1. C18H14ClNO2 (P21): r²SCAN+rVV10 absolute value of eQV_zz/h at the chlorine nucleus 67.1 MHz, highest ν_NQR(Cl) 33.7 MHz
2. LuNi2SiH (Cmcm, orthorhombic): r²SCAN absolute value of eQV_zz/h at the nickel nucleus 4.30 MHz, highest ν_NQR(Ni) 2.29 MHz, silicon electric field gradient (Vzz) 0.94 ×10²¹ V/m², quadrupole asymmetry parameter for silicon 0.97, hydrogen electric field gradient (Vzz) 0.90 ×10²¹ V/m², quadrupole asymmetry parameter for hydrogen 0.02
3. MnFe14Co intermetallic (Cmmm, orthorhombic): r²SCAN absolute value of eQV_zz/h at the cobalt nucleus 5.81 MHz, highest ν_NQR(Co) 1.16 MHz
4. Mg4Bi intermetallic (I4/m, tetragonal): r²SCAN absolute value of eQV_zz/h at the bismuth nucleus 153 MHz, highest ν_NQR(Bi) 25.4 MHz
5. barium strontium zinc telluride (BaSrZnTe3) (Pnma, orthorhombic): r²SCAN+rVV10 absolute value of eQV_zz/h at the strontium nucleus 11.6 MHz, highest ν_NQR(Sr) 1.77 MHz, zinc electric field gradient (Vzz) -1.43 ×10²¹ V/m², quadrupole asymmetry parameter for zinc 0.49, absolute value of eQV_zz/h at the zinc nucleus 4.23 MHz, highest ν_NQR(Zn) 1.22 MHz
6. ZnAu2GeTe4 (I-42m, tetragonal): r²SCAN+rVV10 absolute value of eQV_zz/h at the germanium nucleus 6.40 MHz, highest ν_NQR(Ge) 1.07 MHz, tellurium electric field gradient (Vzz) 39.0 ×10²¹ V/m², quadrupole asymmetry parameter for tellurium 0.20
7. barium strontium calcium telluride (Ba3SrCa2Te6) (C2/m, monoclinic): r²SCAN+rVV10 absolute value of eQV_zz/h at the calcium nucleus 0.296 MHz, highest ν_NQR(Ca) 0.063 MHz
8. CuRuF7 (Imma): r²SCAN+U absolute value of eQV_zz/h at the ruthenium nucleus 115 MHz, highest ν_NQR(Ru) 34.5 MHz
9. Li2(O2)Br2 (C2/m): r²SCAN+rVV10 absolute value of eQV_zz/h at the bromine nucleus 21.7 MHz, highest ν_NQR(Br) 10.9 MHz, oxygen electric field gradient (Vzz) 14.5 ×10²¹ V/m², quadrupole asymmetry parameter for oxygen 0.05, absolute value of eQV_zz/h at the oxygen nucleus 8.97 MHz, highest ν_NQR(O) 2.69 MHz
10. LaTiIr intermetallic (P4/nmm, tetragonal): r²SCAN absolute value of eQV_zz/h at the titanium nucleus 18.8 MHz, highest ν_NQR(Ti) 4.03 MHz
11. MnPtZn2 intermetallic (I4/mmm, tetragonal): r²SCAN absolute value of eQV_zz/h at the zinc nucleus 9.17 MHz, highest ν_NQR(Zn) 2.73 MHz
12. CaGeSeO6 (P-31c, trigonal): r²SCAN absolute value of eQV_zz/h at the germanium nucleus 9.80 MHz, highest ν_NQR(Ge) 1.63 MHz, selenium electric field gradient (Vzz) 1.00 ×10²¹ V/m², quadrupole asymmetry parameter for selenium 0.00, oxygen electric field gradient (Vzz) 13.8 ×10²¹ V/m², quadrupole asymmetry parameter for oxygen 0.71